DFT results

Compound & Space group & System & Theory & Remark & Result \\
\hline
MoSi2 (molybdenum silicide) & I4/mmm & Ge diffusion by exchange with a vacancy, Si-site substitutional–vacancy pair, vacancy also on the Si site & PBEsol on r²SCAN geometries & not checked against measurements; activation energies built on it missed their lab check & migration energy in the (001) plane 0.72 eV; upper bound on the barrier to 3D long-range migration, Em 1.39 eV; maximum saddle-point energy of the dopant-moving jumps, with the lowest dopant–vacancy pair as zero 0.47 eV \\
TiSi & Pnma & Ti on Si's site paired with one Si vacancy & RPBE & the same calculation in r2SCAN missed its lab check on diffusion in compounds; a lower path may exist; uses lower magnetic states in which it wasn't relaxed & migration barrier along the a axis 2.78 eV; total activation enthalpy of diffusion along [100], ΔHf + ΔHm, at stoichiometry and 300 °C 7.27 eV; activation energy for migration along [001] 2.78 eV; Ea of diffusion along [001], formation energy included, stoichiometric material at 300 °C 7.27 eV \\
Ta2Si (tantalum silicide) & I4/mcm & Si vacancy & GGA-PBEsol & the same calculation in r2SCAN missed its lab check on diffusion in compounds & activation energy for migration along [001] 1.39 eV; Ea of diffusion along [001], formation energy included, stoichiometric material at 300 °C 3.90 eV \\
HfO2 (hafnium oxide) & Pca2_1 & Sn_i migration, path: the lowest for long-range travel along one line, charge 0 & GGA-PBEsol & not checked against measurements & migration energy 1.41 eV \\
diffusion of the Al self-interstitial along the Σ5 (310)[001] symmetric tilt grain boundary in CsCl-type IrAl & - & - & r2SCAN meta-GGA & not checked against measurements & barrier height for diffusive migration along [001] 1.30 eV \\
β-Si3N4 & - & B_i migration, path: the lowest for long-range travel along one line, charge -1 & r2SCAN meta-GGA & not checked against measurements & migration energy 0.86 eV \\
Al adatom on Al/Ti-terminated L10 TiAl(101) & - & bulk-terminated surface & RPBE & the same calculation in r2SCAN missed its lab check on pure metals' adatoms; uses lower magnetic states in which it wasn't relaxed & Em∥, migration barrier in the [010] direction 0.02 eV; activation energy for diffusion along [010] (formation + migration), stoichiometric crystal at 300 °C 1.16 eV; barrier height for migration crosswise to [010] 0.12 eV; total activation energy of diffusion (E_form + E_mig), direction perpendicular to [010], stoichiometric crystal at 300 °C 1.26 eV \\
TaN (tantalum nitride) & P-6m2 & Ni diffusion by exchange with a vacancy, N-site substitutional–vacancy pair, vacancy also on the N site & HSE06 on r²SCAN geometries & not checked against measurements; a hybrid on so coarse a k-mesh is unreliable in a metal; activation energies built on it missed their lab check & migration energy in the (001) plane 3.56 eV \\